Simulation summary

the 180° domain wall on (010) in polar orthorhombic (Pca21) HfO2, with the tetragonal pattern reversed and the polar layers shifted by half a cell, at +2% biaxial strain across the polar axis / PBEsol (remark: not checked against measurements; the cell's two walls differ) / areal energy density of the domain wall: 351 mJ/m²